Calculated properties

hexagonal WC [P-6m2, #187], point defect Bi_W
functional: PBEsol on r2SCAN geometries
remark: not checked against measurements
defect formation energy of dissolved Bi, chemical potentials fixed by bulk Bi and bulk W: 8.17 eV

Ag(111) (clean surface), ordered monolayer of the amine C18H39N (R-NH2 → RNH2*, R = octadecyl), 5.56 molecules/nm², 2 per cell
functional: r2SCAN+rVV10 on rev-vdW-DF2 geometries
remark: this kind of calculation missed its lab check; such changes were mostly too negative; not every molecule is bonded to the surface
work function shift relative to the uncoated surface: -1.87 eV

(10-10) face of beta-Si3N4 carrying 4.5 NH2 and 4.5 NH groups per square nanometer, etch step (*N)3SiF + HF(g) → (*N)2SiF2 + *NH (HF breaking the Si-N back bond), lateral cell size: 1.32 nm²
functional: transition-state theory on HSE06-D3(BJ)//r2SCAN+rVV10 with a CCSD(T) cluster correction
remark: r2SCAN+rVV10 missed its lab check on barriers; a higher saddle may lie on the way
base-10 logarithm of the reaction rate in s⁻¹ per unoccupied site, starting from the gaseous reactant at 1 Torr and 250 °C: -9.5
base-10 logarithm of the reaction rate in s⁻¹ per unoccupied site, starting from the gaseous reactant at 1 Torr and 600 °C: -4.6
decadic logarithm of the barrier-crossing rate constant in s⁻¹ from the adsorbed state at 25 °C: -23.1
decadic logarithm of the barrier-crossing rate constant in s⁻¹ from the adsorbed state at 250 °C: -7.8
decadic logarithm of the barrier-crossing rate constant in s⁻¹ from the adsorbed state at 600 °C: 0.3

amorphous Ga2O3, O atom (bonded to 3 Ga; 2.77 Å from the defect) at an O vacancy with one H 2.1 Å away (charge -1; as H on metal; the missing O was bonded to 3 Ga; the metals nearest to the vacant site are Ga at 1.4 Å, Ga at 1.6 Å, Ga at 2.2 Å, Ga at 3.2 Å and Ga at 3.6 Å)
functional: HSE06 on r2SCAN geometries
remark: such values missed their lab check; a learned potential made the glass; metals trap two of the electrons; the sign means little, as η is near 1
electric quadrupole coupling constant C_Q of the O-17 nucleus: 5.74 MHz

adsorbed O3 on Ru(0001) bearing 2.9 preadsorbed trimethylenemethane (tmm) units per nm², 1.02 nm² cell, tmm: trimethylenemethane
functional: rev-vdW-DF2
remark: the program warned about an electronic state; includes a transfer of charge that depends on the cell, and is probably overstated; an adsorbed state may be short-lived; only a state on top of the layer, and a chemisorbed one may have been missed; it may split as it lands
net Bader charge of the adsorbate: -0.55 e
change in surface work function after adsorption: 1.06 eV
highest harmonic vibrational frequency of the adsorbate: 1016 cm⁻¹

o-HfO2 [Pca2_1, #29], point defect O_i, defect charge 0, O site with CN = 3, C1 point symmetry
functional: PBEsol at r2SCAN's lattice
oxygen–oxygen bond distance in the defect centre: 1.452 Å

reaction of TaBr2Cl3 with HCl to form TaBrCl4 and HBr in the gas phase
functional: r2SCAN-D4//ωB97X-D3(BJ)
remark: the same calculation in ωB97M-V missed its lab check on transition metals' reaction enthalpies
reaction enthalpy ΔHr (298 K): -3.4 kJ mol⁻¹

H-covered 4H-SiC(000-1) face (H:C = 1:1 in the top layer) after 9.2 H per nm² are replaced by F, in-plane supercell area: 0.98 nm2
functional: r2SCAN+rVV10
remark: a rebuilt layer, which a real surface needn't reach; from a provisional projection; on the hexagonally stacked one of this polytype's two terraces; this coverage is unstable against its neighbours, or a lower structure was missed
mean ICOHP per F-Si bond, added F with 1 Si neighbors: -8.98 eV
mean F-Si bond order (ICOBI) for added F bonded to 1 Si: 0.68

gas-phase reaction Si(CH3)3(N(CH3)2) + HBr → SiBr(CH3)2(N(CH3)2) + CH4
functional: ωB97X-D3(BJ)
R_Si–C (reacting bond in reactant 1): 1.87 Å
Mayer bond index for the Si-C bond that reacts in the first reactant: 1.13
first reactant's Hirshfeld charge on silicon: 0.41 e
bond distance d(H–Br) (reactant 2, reacting bond): 1.42 Å
Mayer bond index for the H-Br bond that reacts in the second reactant: 0.99

otherwise H-covered C(001)-2×1 (diamond), reaction Br* + H* → HBr(g) (recombinative desorption) at the two atoms of one dimer (C-Br and C-H), 1.01 nm² simulation cell
functional: r2SCAN+rVV10
remark: the saddle covers only part of the step; the saddle may be that of another motion; the surface rearranged as it relaxed
Bader atomic charge Q(H) of the reacting atom in the transition-state structure: 0.19 e
Bader atomic charge Q(Br) of the reacting atom in the transition-state structure: -0.29 e

amorphous In-Ga oxide (In:Ga = 1:5), Ga atom (bonded to 4 O; 3.32 Å from the defect) at interstitial H (charge +1; as a hydroxyl; nearest metals Ga at 2.4 Å, Ga at 2.5 Å, In at 2.5 Å, Ga at 2.7 Å and Ga at 3.3 Å)
functional: LAK on r2SCAN geometries
remark: such values missed their lab check; a learned potential made the glass; the sign means little, as η is near 1
C_Q (e²qQ/h) of ⁷¹Ga: 15.8 MHz

the first transition state in the aqueous cleavage of the Si-Si bond of SiF3-SiH(SiH3)2 (a cluster model of silicon) by HF2⁻, 3 further explicit waters, etchant at 1 mol/L, associative path; at this point: Si-F forms and H transfer
functional: B3LYP-D4/C-PCM
Si–Si distance to the leaving group: 2.320 Å
imaginary-mode frequency νi (magnitude): 134 cm⁻¹
length of the forming Si–F bond: 2.335 Å
angle between the incoming and leaving groups at the reaction center: 76 deg

AlN, point defect Mo_Al, charge 0, spin 1/2, about Cs symmetry, nucleus: Mo with 5 N at 1.98 to 2.63 Å, part of the defect and with the most spin
functional: PBEsol on HSE06 geometries
remark: the ground state is unsure
net unpaired spin inside the atomic Voronoi polyhedron: 0.732 electrons

Si3H8* → SiH3SiH2* + SiH3* on tetragonal MoSi2(112) (Si-terminated) with 1.8 C6H6/nm² preadsorbed, periodic surface cell of 1.65 square nanometres
functional: harmonic transition-state theory on rev-vdW-DF2
remark: this method missed its lab check on clean surfaces' barriers; an adsorbed state may be short-lived; only an estimate, as no saddle converged
log10 kb (s⁻¹ per site, unit coverages) at 300 °C: -2.0

Cd/GaSe monolayer with one upper-face Se monovacancy (one Cd atom, no substrate), adsorbed from above
functional: r2SCAN+rVV10
atoms-in-molecules (AIM) charge on Cd: 0.03 e
μ_Cd (Hirshfeld): 0.00 μB
total spin moment M_tot: 0.0 μB
distance of closest approach between Cd and Ga atoms: 3.79 Å

NiAl [Pm-3m], randomly placed Mo atoms on Ni sites, 2.8 per 100 lattice sites, or 6% of the Ni sites
functional: PBEsol
root-mean-square displacement of atoms from their ideal lattice positions: 0.06 Å
peak principal strain w.r.t. the perfect crystal of equal volume, any cell, error up to 2 percentage points: 0.5 %